Calculated properties

DFT-PBEsol predicts that cubic GdCu4In (space group F-43m, #216) has a calculated band gap of 0.00 eV.

revTPSS gives cubic SnRuGe (space group F-43m, #216) a mean atomic volume of 18.7 Å³ per atom.

DFT (LDA) predicts that tetragonal ScAlSi (space group I4/mmm, #139) has a formation enthalpy of -0.64 eV atom⁻¹.

PET-OMAD-S (machine-learned potential) predicts that tetragonal BeSiSb2 (space group I-42d, #122) has a formation enthalpy of 0.08 eV atom⁻¹.

DFT (r2SCAN) predicts that tetragonal BaTaNO2 (space group P4mm, #99) has a unit-cell edge length a of 4.056 Å, a unit-cell parameter c of 4.334 Å, a D_calc of 8.484 g/cm³, a mean NN distance of 2.123 Å and an avg. distance from Ba to its 12 NNs of 2.940 Å.

DFT-PBEsol gives hexagonal CoSiN2 (space group P63/mmc, #194) a mean atomic volume of 9.4 Å³ per atom.

DFT (r2SCAN) gives Cs4BeBi2 (space group R-3m) a formation enthalpy of -0.44 eV atom⁻¹.

hybrid DFT (HSE06) gives orthorhombic Ca2SiAl (space group Cmcm, #63) a mean atomic volume of 23.5 Å³ per atom.

DFT-PBEsol predicts that pyrite-type SnO2 (space group Pa-3, #205) ([110]–[001] shear strain: +0.75%) has a ΔE vs. the undeformed cell of 0.215 meV atom⁻¹ and a τ of 0.827 GPa.

r2SCAN+rVV10 gives rhombohedral CaSn2Br6 (space group R-3m, #166) (at the lattice parameters of CaPb2Br6) a lowest zone-centre optic mode frequency (negative when imaginary) of 14.19 1/cm.

r2SCAN+rVV10 predicts that rhombohedral Ba2ZnGe (space group R3m, #160) has a mean atomic volume of 37.4 Å³ per atom.

AM05 predicts that D022 VAl3 (space group I4/mmm, #139) (ε_biax = -0.5% in the (110) plane) has a density of states within about 0.2 eV of the Fermi energy of 0.251 states/eV per atom, an avg. Fermi velocity vF of 2.005 10⁵ m/s, a ΔE vs. the undeformed cell of 0.806 meV atom⁻¹ and a half-trace of the in-plane stress tensor (compression negative) of -1.739 GPa.

DFT-PBEsol gives orthorhombic Cu2CdGeSe2Te2 (space group Fmm2, #42) a Debye temperature derived from elastic moduli of 219.6 K.

DFT (r2SCAN) gives trigonal TaWMo2N4 (space group P-3m1, #164) (12 GPa) a density of states within about 0.2 eV of the Fermi energy of 0.307 states/eV per atom.

PBE0 predicts that monoclinic Cs2Ga2As2O (space group C2/m, #12) has a mean atomic volume of 26.9 Å³ per atom.

DFT-PBEsol predicts that monoclinic Pb4Hg2Se4TeS (space group Cm, #8) (remark: without LO-TO splitting) has a maximum zone-center phonon frequency (no LO-TO splitting) of 208 1/cm.

B3PW91 predicts that Cs3SbTe3 (space group R3m) has a calculated minimum direct band gap of 2.334 eV.

DFT (r2SCAN) predicts that cubic NiGe (space group P213, #198) (remark: doubtful: the average over energy may be far from the value at the Fermi level itself, and can even change the other way) has a density of states within about 0.2 eV of the Fermi energy of 0.387 states/eV per atom.

PET-MAD-S 1.6 (machine-learned potential) gives trigonal Ga4NAs2P (space group P3m1, #156) a lowest zone-centre optic mode frequency (negative when imaginary) of 56.42 1/cm.

DFT (r2SCAN) gives monoclinic MgZnCd2Te4 (space group Cm, #8) (ε_biax = +3% in the (010) plane) a calculated minimum direct band gap of 1.264 eV.

r2SCAN+D3(BJ) predicts that 2H-WSe2 (-0.5% axial strain in the [11-20] direction) has a unit-cell edge length a of 3.298 Å, a unit-cell parameter c of 13.08 Å, a D_calc of 9.239 g/cm³, a mean NN distance of 2.528 Å, a min. W–1NN distance of 2.528 Å and a longest W bond length in the first coordination shell of 2.532 Å. Measurements on unstrained WSe2 (hexagonal, P63/mmc) find a = 3.28, c = 12.98 Å and a density of 9.2 g/cm³ (298 K).

DFT-PBEsol predicts that orthorhombic CdAu5Ag2 (space group Immm, #71) has a formation enthalpy of -0.10 eV atom⁻¹.

DFT (r2SCAN) gives trigonal LaInSi2 (space group P-3m1, #164) (under biaxial strain of -4.5% in the (11-20) plane, other dimensions fixed) a lowest zone-centre optic mode frequency (negative when imaginary) of 67.34 1/cm.

rVV10 predicts that Li2TeBr6 (space group P-31m) has a conduction-band effective mass of 0.60 m0.

GFN1-xTB (tight binding) predicts that NbTi5C6 (space group P-3m1) has a lowest zone-centre optic mode frequency (negative when imaginary) of 96.56 1/cm.

DFT-PBEsol predicts that trigonal Cs6OTe2 (space group P-3m1, #164) has a static εr of 11.8.

MACE-MPA-0 (machine-learned potential) predicts that tetragonal Zr2CoAl8 (space group P4/mmm, #123) (remark: without LO-TO splitting) has a maximum zone-center phonon frequency (no LO-TO splitting) of 390 1/cm.

evGW0@PBEsol predicts that rhombohedral In2O3 (space group R-3, #148) ([11-20]–[1-100] shear strain: +2.25%) has a calculated minimum direct band gap of 2.477 eV. When unstrained In2O3 (cubic, Ia-3) is measured, the band gap is 2.8 eV.

PBEsol+D3 predicts that rhombohedral BSe (space group R-3m, #166) has a lowest zone-centre optic mode frequency (negative when imaginary) of 128.2 1/cm.

DFT (r2SCAN) gives cubic ZrCu2Hg (space group Fm-3m, #225) a mean atomic volume of 16.0 Å³ per atom.

DFT (r2SCAN) predicts that monoclinic AgHg2InTe3Se (space group Cm, #8) has a formation enthalpy of -0.31 eV atom⁻¹.

PET-OMat-S (machine-learned potential) predicts that V9Ti2Re (space group Cmmm) (+3% biaxial strain in the (010) plane) has a ΔE vs. the undeformed cell of 9.209 meV atom⁻¹ and a half-trace of the in-plane stress tensor (compression negative) of 3.279 GPa.